First-principles data

At the r²SCAN, for the best-conducting or the mean polarisation level, PbMo2O6 (lead molybdenum oxide) (P4/mmm) shows a ħω_p of the lowest plasmon (most conductive polarisation or polarisation average) of 1.93 eV. At the r²SCAN, for the best-conducting or the mean polarisation level, the Sr-Tl compound SrTl3 (P6_3/mmc) shows a ħω_p of the lowest plasmon (most conductive polarisation or polarisation average) of 9.55 eV. According to r²SCAN, for the best-conducting or the mean polarisation, Hg2AuTaF6 (mercury gold tantalum fluoride) (P-31m) has a ħω_p of the lowest plasmon (most conductive polarisation or polarisation average) of 3.26 eV. According to r²SCAN, for the best-conducting or the mean polarisation, the Sr-Mg-Hg compound Sr4Mg3Hg (Im-3m) has a ħω_p of the lowest plasmon (most conductive polarisation or polarisation average) of 8.58 eV. According to r²SCAN, for the best-conducting or the mean polarisation, BaZn2Sn2 (P4/nmm) has a ħω_p of the lowest plasmon (most conductive polarisation or polarisation average) of 11.46 eV. According to r²SCAN+rVV10, for the best-conducting or the mean polarisation, the Ag-Al compound AgAl4 (P6_3/mmc) (wavelength: 633, thickness: 10) has a ħω_p of the lowest plasmon (most conductive polarisation or polarisation average) of 15.37 eV. According to r²SCAN, for the best-conducting or the mean polarisation, CaAu (Cmcm) (remark: above a zero of ε1 at 2.38 eV that is too damped to count) has a ħω_p of the lowest plasmon (most conductive polarisation or polarisation average) of 8.13 eV. According to r²SCAN, for the best-conducting or the mean polarisation, the Li-Cu-Al compound LiCuAl2 (Cmmm) (remark: above a zero of ε1 at 1.19 eV that is too damped to count) has a ħω_p of the lowest plasmon (most conductive polarisation or polarisation average) of 14.61 eV. According to r²SCAN+rVV10, for the best-conducting or the mean polarisation, the Sr-Au compound SrAu2 (Imma) has a ħω_p of the lowest plasmon (most conductive polarisation or polarisation average) of 7.43 eV. At the r²SCAN+rVV10, for the best-conducting or the mean polarisation level, TaSiAs (P4/nmm) (remark: above a zero of ε1 at 0.67 eV that is too damped to count) shows a ħω_p of the lowest plasmon (most conductive polarisation or polarisation average) of 21.43 eV. According to r²SCAN, for the best-conducting or the mean polarisation, Na3BaNiGe (sodium barium nickel germanide) (P4/nmm) has a ħω_p of the lowest plasmon (most conductive polarisation or polarisation average) of 4.45 eV. At the r²SCAN, for the best-conducting or the mean polarisation level, AcAlI (P-3m1) shows a ħω_p of the lowest plasmon (most conductive polarisation or polarisation average) of 11.28 eV. According to r²SCAN, for the best-conducting or the mean polarisation, tantalum carbosulfide (Ta2CS2) (P6_3/mmc) has a ħω_p of the lowest plasmon (most conductive polarisation or polarisation average) of 0.58 eV. According to r²SCAN, for the best-conducting or the mean polarisation, Li12SrHg (Fm-3c) has a ħω_p of the lowest plasmon (most conductive polarisation or polarisation average) of 7.27 eV. At the r²SCAN, for the best-conducting or the mean polarisation level, ScCoP (scandium cobalt phosphide) (Pnma) (remark: above a zero of ε1 at 0.29 eV that is too damped to count) shows a ħω_p of the lowest plasmon (most conductive polarisation or polarisation average) of 19.63 eV. According to r²SCAN, for the best-conducting or the mean polarisation, NaSrNiGe (sodium strontium nickel germanide) (Cmcm) has a ħω_p of the lowest plasmon (most conductive polarisation or polarisation average) of 4.56 eV.